Formula & Space group & Method & ΔHf [eV/atom] \\
\hline
Y3O & P6_322, #182 & r2SCAN+rVV10 & -1.55 \\